DFT results

We ran r²SCAN+rVV10 on the reaction C=C + NH3 → C(NH2)-CH of one molecule with one C=C bond in a-C:H (36 at.% H, C₉₆H₅₄) (at one 1.35 Å bond picked as typical, with the attacked C bonded to 3 C, and the double bond's other C to 1 H and 2 C at angles of 120° and 124° to the bond, with the molecule beside it, before it reacts) (remark: the glass is a bond-switching model) and found that its q_Bader(attacked C) is -0.12 e, its Bader charge of the double bond's other C is 0.05 e, its Bader charge of the molecule-derived N is -1.20 e and its Bader charge of the transferred hydrogen is 0.40 e.